Relaxed structures from a DFT study of the reaction I* + H* → HI(g) (recombinative desorption) at facing atoms of two dimer rows (Ge-I and Sn-H) on otherwise H-covered Ge(001)-2×1

They can include metastable forms and reference structures, such as a clean host or a free molecule. Learned potentials proposed many of the starting structures, and made any amorphous part.

A slab (Ge111H47ISn), relaxed in r2SCAN+rVV10 with the first 64 atoms held:
160
Lattice="16.001 0 0 0 16.001 0 0 0 25" pbc="T T F"
H 2 0.829 6
H 6 0.829 6
H 10.001 0.829 6
H 14.001 0.829 6
H 2 3.171 6
H 6 3.171 6
H 10.001 3.171 6
H 14.001 3.171 6
H 2 4.829 6
H 6 4.829 6
H 10.001 4.829 6
H 14.001 4.829 6
H 2 7.171 6
H 6 7.171 6
H 10.001 7.171 6
H 14.001 7.171 6
H 2 8.83 6
H 6 8.83 6
H 10.001 8.83 6
H 14.001 8.83 6
H 2 11.172 6
H 6 11.172 6
H 10.001 11.172 6
H 14.001 11.172 6
H 2 12.83 6
H 6 12.83 6
H 10.001 12.83 6
H 14.001 12.83 6
H 2 15.172 6
H 6 15.172 6
H 10.001 15.172 6
H 14.001 15.172 6
Ge 2 2 7
Ge 6 2 7
Ge 10.001 2 7
Ge 14.001 2 7
Ge 2 6 7
Ge 6 6 7
Ge 10.001 6 7
Ge 14.001 6 7
Ge 2 10.001 7
Ge 6 10.001 7
Ge 10.001 10.001 7
Ge 14.001 10.001 7
Ge 2 14.001 7
Ge 6 14.001 7
Ge 10.001 14.001 7
Ge 14.001 14.001 7
Ge 0 2 8.414
Ge 4 2 8.414
Ge 8.001 2 8.414
Ge 12.001 2 8.414
Ge 0 6 8.414
Ge 4 6 8.414
Ge 8.001 6 8.414
Ge 12.001 6 8.414
Ge 0 10.001 8.414
Ge 4 10.001 8.414
Ge 8.001 10.001 8.414
Ge 12.001 10.001 8.414
Ge 0 14.001 8.414
Ge 4 14.001 8.414
Ge 8.001 14.001 8.414
Ge 12.001 14.001 8.414
Ge 4.031 0 9.822
Ge 7.969 0 9.821
Ge 12.03 0 9.822
Ge 15.965 0 9.819
Ge 4.025 4 9.823
Ge 7.971 3.999 9.819
Ge 12.032 3.999 9.819
Ge 15.972 4.001 9.824
Ge 4.03 8 9.824
Ge 7.967 8.001 9.825
Ge 12.037 8 9.822
Ge 15.976 8.001 9.829
Ge 4.025 12 9.823
Ge 7.971 12.002 9.819
Ge 12.032 12.002 9.819
Ge 15.972 12 9.824
Ge 1.996 0 11.141
Ge 10 0 11.15
Ge 10.002 3.997 11.146
Ge 10.003 8.001 11.146
Ge 10.002 12.004 11.146
Ge 1.997 4.01 11.162
Ge 2.007 8 11.165
Ge 1.997 11.991 11.162
Ge 6.002 0 11.318
Ge 13.998 0 11.319
Ge 6.001 3.991 11.309
Ge 13.999 3.996 11.315
Ge 5.996 8 11.325
Ge 14.003 8.001 11.325
Ge 6.001 12.01 11.309
Ge 13.999 12.005 11.314
Ge 1.996 1.997 12.506
Ge 9.999 2 12.514
Ge 2.007 6.008 12.542
Ge 10.009 6 12.508
Ge 2.008 9.993 12.542
Ge 10.009 10.001 12.509
Ge 1.995 14.004 12.506
Ge 9.999 14.001 12.513
Ge 6 1.997 12.781
Ge 13.998 1.999 12.781
Ge 5.999 5.984 12.769
Ge 14.002 5.991 12.778
Ge 5.999 10.017 12.769
Ge 14.002 10.01 12.778
Ge 6 14.004 12.781
Ge 13.998 14.001 12.78
Ge 0.115 1.998 14.068
Ge 3.878 1.978 14.062
Ge 8.117 2.001 14.073
Ge 11.881 2 14.073
Ge 3.909 5.935 14.086
Ge 0.105 5.999 14.082
Ge 8.113 5.971 14.053
Ge 11.889 5.993 14.074
Ge 0.106 10.002 14.082
Ge 8.112 10.031 14.053
Ge 11.889 10.008 14.074
Ge 3.909 10.065 14.086
Ge 0.115 14.003 14.068
Ge 3.878 14.022 14.062
Ge 8.117 14.001 14.073
Ge 11.881 14.001 14.072
Ge 0.748 0 15.332
Ge 3.242 0 15.332
Ge 8.751 0 15.333
Ge 11.247 0 15.334
Ge 0.75 3.993 15.334
Ge 3.247 3.953 15.333
Ge 8.754 3.996 15.343
Ge 11.248 3.998 15.339
Ge 8.761 8.001 15.263
Ge 11.268 8.001 15.33
Ge 0.751 12.008 15.334
Ge 3.247 12.047 15.333
Ge 8.753 12.006 15.343
Ge 11.247 12.003 15.339
Ge 0.611 8.001 15.392
Sn 3.276 8 15.556
H 0.21 0 16.773
H 3.785 0.001 16.77
H 8.216 0 16.775
H 11.783 0 16.775
H 0.218 3.982 16.777
H 3.785 3.959 16.774
H 8.207 4.009 16.778
H 11.786 4 16.779
H 11.745 8.001 16.791
H 15.917 8.001 16.764
H 0.218 12.017 16.777
H 3.785 12.043 16.773
H 8.205 11.992 16.778
H 11.785 12.003 16.78
H 3.865 8 17.168
I 7.804 8.001 17.639
